First-principles data

Q: What does GGA-PBEsol give for the (001) surface plane of monoclinic Pd4Cu3In2 [C2/m] (thickness t = 15.9 Å)?
A: The work function is 4.53 eV.

Q: What does HSE give for the (010) surface plane of monoclinic ordered In0.8Al0.2P0.4Sb0.6 [Cm] (thickness t = 8.7 Å)?
A: The surface energy γ is 0.46 J m⁻².

Task: estimate the N12 result for neutral Nb on the Ta site (site 2 of 2) in monoclinic TaNb2P3 [Cm] (48-atom supercell, elemental reference states) (remark: doubtful: it includes the strain energy of another functional's geometry).
Answer: defect formation energy -0.18 eV

Task: estimate the LDA result for the (010) surface of RbKSe5 [Cm] (12.6 Å film) (remark: doubtful: the cells may differ in a second way, such as a distortion that only some of them made, so their differences needn't come from the stated change).
Answer: ionisation energy 4.34 eV

Task: estimate the AM05 result for Ca-site La (6-fold site) in rhombohedral Ca4PdO6 [R-3c] (1-in-16 replacement) (remark: doubtful: it includes the strain energy of another functional's geometry).
Answer: energy of substitution -0.05 eV

Q: What does GGA-PBEsol give for the (100) surface of V3Ru5 [Pbam] (10.4 Å film)?
A: The surface energy γ is 3.31 J m⁻².

Task: estimate the r²SCAN result for a (11-20) slab of MgIr2Zn6 (thickness ≈ 7 Å, indexed as {10-10} in the underlying hexagonal cell, In substituted for the outermost Zn).
Answer: theoretical bandgap 0.00 eV

Q: What does HSE give for hexagonal UPdGa [P-62m]?
A: The average DOS within approximately ±0.2 eV of the Fermi level is 0.385 states/eV per atom, the spin polarization near EF is -4.17 % and the largest local spin magnetic moment μ_spin is 2.078 μB.

Task: estimate the HSE result for monoclinic Be2La2O5 [C2/c].
Answer: theoretical widest band gap in the vicinity of the Fermi level 5.746 eV and theoretical HOMO-LUMO energy gap ΔEHL 5.746 eV

Q: What does HSE give for a neutral Y-on-Mg antisite in MgY2N [P63/mmc] (32-atom cell, from the pure elements) (remark: doubtful: it includes the strain energy of another functional's geometry)?
A: The defect formation energy is -0.03 eV.

Task: estimate the r²SCAN result for the (010) surface of Sr2GaSbP [P21/m] (6.6 Å film).
Answer: surface energy γ 0.61 J m⁻²

Task: estimate the HISS result for the (110) surface plane of tetragonal Fe5Ir [P4/mmm] (thickness t = 7.9 Å).
Answer: average DOS within approximately ±0.2 eV of the Fermi level 0.218 states/eV per atom, spin polarization near EF 10.81 % and largest local spin magnetic moment μ_spin 3.448 μB